| crystal | method | incompressibility [GPa] |
|---|---|---|
| cubic LaTiO3 | r2SCAN | 200 |